Computed values

[r2SCAN meta-GGA] Sr2CrOsO6 (R-3): magnetisation μ0M in r2SCAN = 0.00 T
[r2SCAN meta-GGA] CaMn2TeCl4 (P-3m1): magnetisation μ0M in r2SCAN = 0.00 T
[r2SCAN meta-GGA] K2CuFeF6 (Fm-3m): magnetisation μ0M in r2SCAN = 0.00 T
[r2SCAN meta-GGA] Cr2UO6 (P-31m): magnetisation μ0M in r2SCAN = 0.00 T
[r2SCAN meta-GGA] W4FeCoB4 (P4/m): magnetisation μ0M in r2SCAN = 0.00 T
[r2SCAN meta-GGA] LaCo2As2 (I4/mmm): magnetisation μ0M in r2SCAN = 0.26 T
[r2SCAN meta-GGA] hexagonal Laves phase Mn2Co3Ge (P63/mmc): magnetisation μ0M in r2SCAN = 1.95 T
[r2SCAN meta-GGA] FeRhO3 (R3c): magnetisation μ0M in r2SCAN = 0.00 T
[r2SCAN meta-GGA] Bi2CdFeO6 (R3): magnetisation μ0M in r2SCAN = 0.00 T
[r2SCAN meta-GGA] Fe2PoO5 (P4/mmm): magnetisation μ0M in r2SCAN = 0.00 T
[r2SCAN meta-GGA] RbCrI2F2 (P4/mmm): magnetisation μ0M in r2SCAN = 0.00 T
[r2SCAN meta-GGA] RbMnCl3 (P63/mmc): magnetisation μ0M in r2SCAN = 0.00 T
[r2SCAN meta-GGA] LuMnSi (Pnma): magnetisation μ0M in r2SCAN = 0.00 T
[r2SCAN meta-GGA] RbCrCl4 (P4/mmm): magnetisation μ0M in r2SCAN = 0.00 T
[r2SCAN meta-GGA] Mn2Ir4ZnGa (R-3m): magnetisation μ0M in r2SCAN = 0.00 T
[r2SCAN meta-GGA] BaMgMnBi2 (P4/nmm): magnetisation μ0M in r2SCAN = 0.00 T